Simulation summary

A surface Zr atom (bonded to 6 O, and to F of the adsorbate; 1.6 Å below the adsorbate-free surface's top heavy atom) beside intact adsorbed SF6 on hydroxylated monoclinic ZrO2(-111), with 4.5 bridging OH per nm² (coverage 0.75 per nm²) was studied in r²SCAN on r²SCAN+rVV10 geometries, where its ground-state partial charge on Zr from Bader analysis equals 2.63 e and its final-state Bader charge of Zr, including the core-hole charge equals 2.69 e.